crystal, space group, system, method, remark, result
tetragonal ZnNiPt2, "P4/mmm, No. 123", "Co atom occupying a Ni lattice site (CoNi), 1 out of 8", DFT-r2SCAN, -, cell length a 3.932 Å; lattice constant c 3.537 Å; mean dopant–neighbour distance over the 12 closest atoms 2.703 Å; change in cell volume per atom 1.131 %
(1 0 0)-oriented tetragonal Li2KF3 surface, "I4/mmm, No. 139", thickness t = 9.4 Å, DFT-HSE06, -, calculated VBM–CBM gap 7.74 eV
(0 1 0)-oriented orthorhombic NbAgRb2S4 surface, "Fddd, No. 70", thickness t = 16.9 Å, DFT-r2SCAN, -, E_vac − E_CBM 3.24 eV
Ta4RhCo, P4/mcc, "(101) surface, 7.8 Å film", optPBE-vdW, -, WF 4.47 eV
(1 1 0)-oriented cubic PdRuAs surface, "F-43m, No. 216", thickness t = 8.1 Å, HSEsol+SOC, -, WF 4.83 eV
SnSSe, C2, "neutral Se-on-S antisite, 36-atom cell, from the pure elements", PET-OMAD-S+D3(BJ) (machine-learned potential), doubtful: it relaxed to a cell whose proportions differ from the given one's by over 8%, formation enthalpy 0.29 eV
CoPdB2, P21/c, -, HISS, -, D(E) averaged from about 0.4 eV below to about 0.4 eV above EF 0.297 states/eV per atom
Sc3Au2AlZn3, Cm, -, DFT-HSE06, -, calculated VBM–CBM gap 0.00 eV
orthorhombic ordered W0.5Mo0.5Ru2Ir, "Amm2, No. 38", "neutral Mo antisite on the Ir site (MoIr), 32-atom supercell, referenced to the pure elements", DFT-PBEsol, -, formation enthalpy 1.13 eV
(10-10)-oriented trigonal Zr2HfC3 surface, "P-3m1, No. 164", thickness t = 11.4 Å, DFT-PBEsol, -, WF 3.60 eV
monoclinic SrBa5SO5, "Cm, No. 8", -, DFT-HSE06, -, mean bond length at the O site for 6-fold coordination 2.802 Å; mean bond length at the S site for 6-fold coordination 3.047 Å
cubic SnTi3, "Pm-3m, No. 221", "vanadium atom occupying a Sn lattice site, 1 out of 8", optB86b-vdW, -, D(E) averaged from about 0.4 eV below to about 0.4 eV above EF 1.394 states/eV per atom
rhombohedral Al5GaP6, "R3, No. 146", "neutral P monovacancy (VP) (site 2 of 4), 48 atoms/cell", DFT-PBEsol, -, total spin moment per cell 1 μ_B; highest spin moment of any atom 0.162 μ_B
Sb4SSeTe4, -, "neutral Te vacancy (site 1 of 4) in a sheet, 20-atom cell", DFT (LDA), doubtful, valence band maximum below the vacuum level 4.67 eV
tetragonal YGeS, "I4/mmm, No. 139", "In atom occupying a Ge lattice site (InGe), 1 out of 10", DFT-PBEsol, -, D(E) averaged from about 0.4 eV below to about 0.4 eV above EF 0.374 states/eV per atom
monoclinic InCu2Y2, "C2/m, No. 12", -, PET-OMAD-S (machine-learned potential), -, volume per atom 20.6 Å^3/atom
Y2Ni4AuAs3, P-4m2, "neutral Y vacancy, 30-atom cell", r2SCAN+rVV10, -, D(E) averaged from about 0.4 eV below to about 0.4 eV above EF 0.592 states/eV per atom
monoclinic Rb4HClBr2, "P2/m, No. 10", -, DFT-r2SCAN, doubtful, reciprocal of the direction-averaged inverse hole effective mass 4.982 m_0
tetragonal CuAuMg4, "I422, No. 97", "Ag atom occupying a Cu lattice site (AgCu), 1 out of 4", DFT-HSE06, -, D(E) averaged from about 0.4 eV below to about 0.4 eV above EF 0.305 states/eV per atom
trigonal barium iodide (BaI2), "P31m, No. 157", "Se atom occupying an I lattice site (SeI) (4-fold site), 1 out of 18", DFT-r2SCAN, -, total spin moment per cell 0.995 μ_B; highest spin moment of any atom 0.424 μ_B
(11-20)-oriented hexagonal Y3Ca surface, "P-6m2, No. 187", thickness t = 5.4 Å, DFT-r2SCAN, -, mean nearest-neighbor separation 3.466 Å; film thickness (nucleus to nucleus) 4.021 Å; minimum distance between any two atoms 3.365 Å
(1 1 0)-oriented orthorhombic CuNi3Co6 surface, "Amm2, No. 38", thickness t = 7.6 Å, DFT-r2SCAN, -, net magnetic moment μ 1.40 μ_B/atom
tetragonal V3Ti5N2, "I4/mmm, No. 139", -, WC, doubtful: it includes the strain energy of another functional's geometry, ΔH_mix relative to Ti4N (Pm-3m) and V4N (Pm-3m) -7.893 meV/atom
monoclinic Bi3In3SeS7, "Cm, No. 8", -, DFT-PBEsol, -, volume per atom 26.8 Å^3/atom